First-principles data

transition-state theory on HSE06-D3(BJ)//r²SCAN+rVV10 gives the reaction O-H* + MoCl5 → O-MoCl4* + HCl at a full inhibitor layer of butylphosphonic acid (bound by BuPO3H2 + OH* → PC4H10O3* + H2O; 0.7 per nm²) on methylated a-SiO2 slab modeling SiOCH, bearing 2.8 Si-CH3 groups and 1.4 OH groups per nm² (1.45 nm² periodic slab, gas held at 10 Pa) (remark: not checked against measurements; one patch of a glass that a learned potential made; the slab may have a lower form; with estimated vibrations) a log10 of the rate constant of the reaction from the adsorbed state in s⁻¹ (400 °C) of -9.8.
rev-vdW-DF2 predicts that Al(Me-amd) adsorbed on Ru(10-11) (Me-amd: N,N'-dimethylacetamidinate) has a net Bader charge on the adsorbate of 0.59 e, a work function change on adsorption (one adsorbate per 0.93 nm²) of -1.29 eV and a highest harmonic wavenumber of the adsorbate of 3026 cm-1.
DFT (r2SCAN) gives Si-site V at the (111) ESF in SiC in F-43m, no. 216 (defect charge of +1) (remark: not checked against measurements) a segregation energy (on the site nearest the fault plane, negative if bound, from the side of the polar fault on which the guest's energy is lower) of 0.178 eV and a segregation energy (on the lowest site near the fault, negative if bound, from the side of the polar fault on which the guest's energy is lower) of 0.052 eV.
r²SCAN ΔSCF predicts that an O atom (neighbours In at 2.15 Å (which has 6 O), In at 2.19 Å (6 O), In at 2.25 Å (6 O), In at 2.27 Å (6 O)) in amorphous In-Ga-Zn-O (In:Ga:Zn = 2:1:1) (melt-quench model no. 3, without defects) (remark: not checked against measurements; a learned potential made the glass) has a core-level O 1s binding-energy shift (relative to its element's mean in the defect-free film) of -0.29 eV.
CCSD(T)//ωB97X-D3(BJ) predicts that the metathesis reaction B(CH3)3 + AlH3 → BH(CH3)2 + AlH2(CH3) in the gas phase (remark: not checked against measurements) has a reaction enthalpy at 298 K of 7.8 kJ/mol.
transition-state theory on HSE06-D3(BJ)//r²SCAN+rVV10 gives the reaction N-H* + Hf(NMe2)4 → N-Hf(NMe2)3* + HNMe2 (Hf(NMe2)4 = tetrakis(dimethylamido)hafnium) at a full inhibitor layer of benzotriazole (bound by benzotriazole + NH2* → C6H4N3* + NH3; 3.4 per nm²), less one molecule per cell, on amorphous Si3N4 surface with 4.3 NH2 nm⁻² and 4.3 NH nm⁻² (1.16 nm² periodic slab, gas held at 10 Pa) (remark: not checked against measurements; its edge-sharing tetrahedra may be unusually reactive; one patch of a glass that a learned potential made; the slab has a lower form; with estimated vibrations) a Arrhenius activation energy of the reaction from the adsorbed state (250 °C) of 1.63 eV, a log10 of the rate constant of the reaction from the adsorbed state in s⁻¹ (250 °C) of -7.2, a log10 of the reverse rate constant in s⁻¹ (250 °C) of 11.3 and a log10 of the reaction probability per collision (250 °C) of -16.8.
r²SCAN+SOC + Boltzmann transport with a constant mean free path predicts that CdMo6S8 in R-3 (r2SCAN structure) (remark: the same calculation in r2SCAN missed its lab check) has an apparent carrier density from the size of the mean Hall coefficient at 295 K of 6.56 ×10²² cm⁻³ and a Hall mobility at 295 K per nm of mean free path of 0.288 cm²/(V s).
r²SCAN on r²SCAN+rVV10 geometries gives an Al atom (bonded to 3 C, and to 2 Ru and Al of the surface) of intact adsorbed AlMe3 on clean (110)-oriented RuAl surface (adsorbed at an areal density of 1.00/nm²) a Bader charge of Al (ground state) of 2.15 e, a Bader charge of Al (with the core hole, counting its charge) of 1.46 e and an adsorbate's gain of Bader electrons with the core hole (which overstates the charge transfer) of 1.35.
ωB97M-V/SMD//B3LYP-D4 gives the second transition state in the aqueous cleavage of the Si-Si bond of Si(OH)2F-SiH3 (a cluster model of silicon) by HF (3 further explicit waters, etchant at 1 mol/L, associative path; at this point: Si-Si breaks and 3 H transfers) a Si-Si Wiberg bond order (bond to the leaving group) of 0.18, an intrinsic atomic orbital charge on the central Si of 2.00 e and an intrinsic atomic orbital charge on the leaving Si of -0.27 e.
r²SCAN ΔSCF on r²SCAN+rVV10 geometries gives an F atom (in F3S, which has no bond to the surface; bonded to S; one of 3 alike) of reacted SF6 (split into F3S (with no bond to the surface) and 3 × F (on Cu)) on bare (111)-oriented copper surface (adsorbed at an areal density of 1.14/nm²) (remark: its lab check passed, but had no case like this; other products may be lower; a charge-transfer final state, so the main line may lie higher) a core-level F 1s binding energy (from the Fermi level, calibrated to one measured line) of 687.53 eV.
harmonic transition-state theory on optB88-vdW//rev-vdW-DF2 gives the reaction Al(C2H5)3* → Al(C2H5)2* + C2H5* on Al/Ni-terminated NiAl(110) precovered with 5.3 C2H5 per nm² (0.94 nm² of surface per periodic cell) (remark: the same calculation in rev-vdW-DF2 missed its lab check on clean surfaces' barriers; the layer rearranges into a lower form than its reference; an adsorbed state may be short-lived; counts from the reactant's rearranged layer; the top may be too high, as its layer is in a higher form than the reactant's; may be too fast, as any rise to the separated fragments isn't counted) a log10 of the forward rate constant in s⁻¹ (200 °C) of -12.1, a log10 of the forward rate constant in s⁻¹ (300 °C) of -8.3 and a log10 of the forward rate constant in s⁻¹ (400 °C) of -5.7.
optB88-vdW//rev-vdW-DF2 predicts that Al(CH3CH(CH3)O)I2 fragment on the aluminum-terminated Al3Ti(110) surface (remark: the same calculation in rev-vdW-DF2 missed its lab check) has an adsorption energy (negative if bound) of -2.96 eV and a formation energy (against Al(s), CH4(g), H2O(g), HI(g) and H2(g)) of -3.75 eV.
PBE0-D3(BJ) predicts that the gas-phase reaction Fe(CO)4(PMe3) → Fe(CO)4 + PMe3 (remark: this method missed its lab check; a ground state's spin is unsure) has a bond dissociation enthalpy at 298 K of 204.3 kJ/mol and a reaction entropy at 298 K and 1 bar of 208 J/(mol K).
r²SCAN+rVV10 gives the removal of one surface atom as ZnCl2(g) on amorphous InGaZnO4 with 1.7 HCl nm⁻² adsorbed on the clean surface (simulation cell with a 1.16 nm² cross-section parallel to the surface) (remark: not checked against measurements; a rebuilt layer, which a real surface needn't reach; an upper bound; one patch of a glass that a learned potential made) a removal energy (at the easiest site found, with any ligands taken from the surface) of 3.57 eV.
r²SCAN+rVV10 gives wurtzite GaN doped with 41.7% Sc on the cation sites ((0001) monodomain film, in-plane biaxial strain -3%, a single quasi-random Ga28Sc20N48 configuration) (remark: this method missed its lab check) a piezoelectric constant d33,f of a clamped film (along its normal) of 3.23 pm/V.
DFT (r2SCAN) predicts that an In atom (bonded to 5 O at 2.08 to 2.23 Å) (the higher in coupling of 2 such) in amorphous In-Ga-Zn-O (In:Ga:Zn = 10:1:1) (melt-quench model no. 4, without defects) (remark: such values missed their lab check, which had only other elements; a learned potential made the glass) has a quadrupole coupling C_Q of ¹¹⁵In of 273 MHz and a field-gradient asymmetry η of 0.46.
r²SCAN+rVV10 predicts that polar orthorhombic (Pca21) Hf0.5Zr0.5O2 with Lu on 6.25% of the cation sites and compensating vacancies on 1.56% of the O sites (stress-free, one quasi-random Hf15Zr15Lu2O63 cell, single domain, axis 1 the long one and 3 along the polarization as counted from fluorite) (remark: not checked against measurements) has a piezoelectric constant d33 of -2.2 pm/V, a piezoelectric constant d31 of -1.6 pm/V, a piezoelectric constant d32 of -2.5 pm/V, a piezoelectric constant d15 of -2.1 pm/V, a piezoelectric constant d24 of 7.6 pm/V and a piezoelectric constant d33,f of a clamped film (along c) of -3.51 pm/V.
DFT (PBEsol) predicts that the Σ57 (774)[1-10] symmetric tilt boundary of a bcc tungsten bicrystal (remark: the same calculation in r2SCAN missed its lab check) has a grain boundary energy of 2.799 J/m².
hybrid DFT (HSE06) predicts that a tungsten atom occupying a tantalum lattice site (W_Ta) in LiNbO3-type TaLiO3 (remark: a less sure level) has a zero phonon line (hole capture at charge 0) of 4.22 eV, a relaxation energy (hole capture at charge 0) of 1.03 eV, a mean phonon energy (hole capture at charge 0) of 91 meV, a lower bound on the Huang Rhys factor (hole capture at charge 0) of 11.4, a classical barrier to nonradiative capture (hole capture at charge 0) of 2.48 eV and an emission peak if radiative (hole capture at charge 0) of 3.20 eV.
RPBE//rev-vdW-DF2 predicts that the reaction Ir(C2H4)2(Cp)* → Ir(C2H4)2* + (Cp)* on Ir(111) (remark: the path may rise further; only an estimate, as no saddle converged) has an energy of the transition state relative to the gas-phase reactant of 1.09 eV.
hybrid DFT (HSE06) gives Mo on Si's site in diamond cubic Si in Fd-3m (charge -1, spin 1/2, about D2d symmetry, nucleus: Si with 4 Si at 2.35 to 2.36 Å, 3.87 Å from the atom with the most spin, mean of 4 alike) (remark: the isotropic part lacks core polarization) an isotropic ²⁹Si hyperfine coupling a of -34.1 MHz and an axial ²⁹Si hyperfine coupling b (A∥ = a + 2b) of -1.95 MHz.
HSE06 on r²SCAN geometries (VASP) gives Ti on Ga's site at the antiphase boundary on (110) in GaP in F-43m (after sliding sideways from the ideal structure, charge +1, relative to its site in the bulk) (remark: not checked against measurements) a site energy (0.9 Å from the fault's middle, beside 3 P and 1 Ga) of 0.545 eV and a site energy (2.9 Å from the fault's middle, beside 4 P) of -0.061 eV.
ωB97X-D3(BJ) predicts that gaseous PtCl(CO)2⁻ (singlet, anion of: dicarbonylchloroplatinum) has a zero-point energy of 0.448 eV, a lowest harmonic wavenumber of 53 cm-1 and a highest harmonic wavenumber of 2072 cm-1.
DFT (r2SCAN) predicts that the polar Pca2₁ phase of ZrO2 with 6.25 cat.% Gd and compensating vacancies on 1.56% of O sites (Zr30Gd2O63 SQS (one configuration), (001) film strained biaxially by 0%, collective polarization reversal, anions crossing the cation planes, Pbcm-mediated) (remark: the same calculation in r2SCAN+rVV10 missed its lab check; real films switch at far lower fields) has an intrinsic coercive field from the path's steepest slope (forward) of 16.6 MV/cm and an intrinsic coercive field from the path's steepest slope (backward) of 15.1 MV/cm.
r²SCAN with HSE06 band edges gives a gadolinium atom occupying a silicon lattice site (Gd_Si) in zircon (ZrSiO4) (optimal growth conditions for doping, Gd at -8.08 eV and Si at -7.11 eV on a chemical-potential scale where the pure elements are 0) (remark: not converged with the cell's size; the guest's 4f shell is frozen; not checked against measurements) a formation energy with Fermi level at valence band top (charge +3) of 2.67 eV, a formation energy with Fermi level at valence band top (charge +2) of 3.05 eV, a formation energy with Fermi level at valence band top (charge +1) of 4.44 eV, a formation energy with Fermi level at valence band top (charge -1) of 7.73 eV and a formation energy with Fermi level in mid gap of 4.50 eV.
LDA on r²SCAN+rVV10 geometries predicts that Sc substituting for Al paired with an N vacancy at the 180° domain wall on (21-30) in wurtzite AlN (IDB* wall with one kink per 2.5 unit cells, moving by kink propagation, q = +1, defect sites (0.333, 0.667, 0) and (0.333, 0.667, -0.5) in the non-polar parent cell, wall area per defect 82 Å²) (remark: not checked against measurements) has a barrier for the same area of wall without the defect of 0.976 eV.
rev-vdW-DF2 gives BH3 adsorbed on Mo(111) a shortest bond from adsorbate B to surface Mo of 2.33 Å, a shortest bond from adsorbate H to surface Mo of 1.95 Å and a B-H bond length within the adsorbate of 1.31 Å.
rev-vdW-DF2//r²SCAN+rVV10 predicts that the reaction La* + 3 F* + 2 HNMe2(g) → La vacancy + LaF(NMe2)2(g) + 2 HF(g) at a top La atom (originally bonded to 9 F) on (0001) facet of LaF3 (simulation cell with a 1.33 nm² cross-section parallel to the surface) (remark: r2SCAN+rVV10 missed its lab check on which materials etch) has an overall reaction energy per atom removed of 8.27 eV.
DFT (r2SCAN) predicts that the Σ11 (113)[1-10] symmetric tilt grain boundary in rock-salt TaC (remark: not checked against measurements) has a work of separation of 4.02 J/m².
r²SCAN+rVV10 gives the etch step (*Ge)SiHF2 + HCl(g) → *GeH + SiHClF2(g) (HCl breaking the last Si-Ge back bond) on H-Ge(111) surface with each top Ge atom singly terminated (computational cell spanning 1.25 nm² in the surface plane) a Si-Cl distance at the transition state (a bond that the reaction forms) of 2.59 Å, a Ge-H distance at the transition state (a bond that the reaction forms) of 1.88 Å, a Cl-H distance at the transition state (a bond that the reaction breaks) of 1.71 Å, a Si-Ge distance at the transition state (a bond that the reaction breaks) of 2.69 Å and a lower bound on the transition state's imaginary frequency of 623 cm-1.
DFT-LDA gives the polar Pca2₁ phase of Hf0.5Zr0.5O2 with 6.25 cat.% Gd and compensating vacancies on 1.56% of O sites (coherent with the (001) plane of the polar phase at -2% biaxial strain, in its own most stable orientation, one SQS supercell (Hf15Zr15Gd2O63)) (remark: not checked against measurements) a shortest edge of the pseudocubic cell of 4.915 Å, a middle edge of the pseudocubic cell of 5.109 Å and a longest edge of the pseudocubic cell of 5.236 Å.
DFT (r2SCAN) gives the C interstitial at the coincidence-lattice interface between Al3Sc(111) and Ti-terminated TiN(111) (one impurity atom per 0.87 nm², near-coincidence match of 1:4 surface cells, in-plane rotation 0°, misfit accommodated by straining TiN -3.4% and -3.4%) (remark: not checked against measurements; an idealized interface, with no sites tried inside the TiN; the conductor would break within itself first) a free-surface segregation energy from an interstitial site in bulk Al3Sc (negative if bound) (solute on the Al3Sc fracture surface) of -0.65 eV.